crystal; case; theory; length of the Zr–N bond that is cleaved in the reaction [Å]; Zr-N Mayer bond order (bond broken by the reaction); length of the Si–N bond that is cleaved in the reaction [Å]; Si-N Mayer bond order (bond broken by the reaction); Zr-N internuclear distance for the bond formed in going from reactants to products [Å]; zirconium-nitrogen bond order from Mayer analysis for the bond that the reaction forms
intermediate of the gas-phase reaction Zr(N(CH3)2)4 + Si(NH2)4 → Zr(N(CH3)2)3(NH2) + Si(NH2)3(N(CH3)2); "singlet, with both the old and the new bonds; second reactant: a molecular model of an amino group; surface modeled: silicon nitride"; ωB97X-D3(BJ); 2.34; 0.40; 1.80; 0.98; 2.43; 0.37